Task: estimate the PBEsol result for a slab cut parallel to the (110) plane of Ta2S3 (thickness of about 11 Å, with substitution of the outermost Ta by V).
Answer: ⟨dNN⟩ 2.353 Å, separation of the outermost nuclei along the surface normal 10.33 Å and nearest-neighbour separation between a substitutional atom and the host film 2.149 Å

Task: estimate the r2SCAN result for GaAl4As2Sb3 in R3m.
Answer: formation enthalpy -0.37 eV atom⁻¹

Q: What does optPBE-vdW give for a neutral germanium self-interstitial in Ca2Ir3PdGe4 in P-4m2 (relative to the pure elements, supercell of 30 atoms) (remark: doubtful: it includes the strain energy of another functional's geometry)?
A: The E_form is 2.64 eV.

Q: What does GW (G0W0@r2SCAN) give for TiSn3S7Se in R3m?
A: The calculated widest DOS gap near the Fermi level EF is 1.325 eV and the calculated HOMO-LUMO gap is 1.325 eV.

Q: What does PBEsol give for Ti3VFe4 in P4/mmm?
A: The electronic density of states near the Fermi level (within about 0.4 eV) is 0.838 states/eV per atom, the spin polarization near EF is 22.30 % and the highest spin magnetic moment among all atomic sites is 0.452 μ_B.

Q: What does r2SCAN+rVV10 give for CrRu3 in P63/mmc?
A: The volume is 13.0 Å³ per atom.

Q: What does LAK give for a neutral selenium vacancy (site 2 of 3) in CsAgPSe3 in P21/c (relative to the pure elements, supercell of 24 atoms) (remark: doubtful: it includes the strain energy of another functional's geometry)?
A: The E_form is 0.99 eV.

Q: What does r2SCAN give for a cadmium substitutional on aluminum (next to 6 Al, 6 Cu and 2 Ni) in Ir2NiCu2Al5 in Amm2 (substitution level 1/20)?
A: The a-axis lattice constant is 2.956 Å, the lattice constant b is 4.199 Å, the lattice parameter c is 21.04 Å, the average nearest-neighbor distance at the 14-coordinate dopant site is 2.784 Å and the ΔV_atom/V_atom is 0.953 %.

Q: What does r2SCAN give for the Cr2MnZnF8 (100) surface in C2/m (6.8 Å thin film) (remark: not the ground state)?
A: The ⟨dNN⟩ is 1.962 Å, the film thickness t from the outermost nuclear positions is 5.570 Å and the smallest interatomic separation is 1.904 Å.

Q: What does PBEsol give for Ag2In3 in C2/m?
A: The formation enthalpy is 0.00 eV atom⁻¹.

Q: What does PET-OMat-S (machine-learned potential) give for a neutral Cr vacancy in Ta6CrAlC4 in P-6m2 (48-atom cell, from the pure elements)?
A: The E_form is 0.88 eV.

Task: estimate the AM05 result for pyrochlore In2Ir2O7.
Answer: electronic density of states near the Fermi level (within about 0.4 eV) 0.626 states/eV per atom

Task: estimate the HSE06+D3 result for a sheet of InGeS3 in P-31m (1 layer).
Answer: electron affinity 4.13 eV

Task: estimate the GAM result for a tantalum substitutional on calcium in orthorhombic calcium zirconate in Pnma (x_Ta = 25%).
Answer: total spin moment per cell 0.958 μ_B and highest spin magnetic moment among all atomic sites 0.435 μ_B

Q: What does PBEsol give for the scheelite-type UGeO4 (001) surface (11.0 Å thin film)?
A: The highest spin magnetic moment among all atomic sites is 2.040 μ_B.

Task: estimate the optB88-vdW result for a neutral Be interstitial in SrBeSbH in P3m1 (72-atom cell, from the pure elements) (remark: doubtful: it includes the strain energy of another functional's geometry).
Answer: E_form 3.50 eV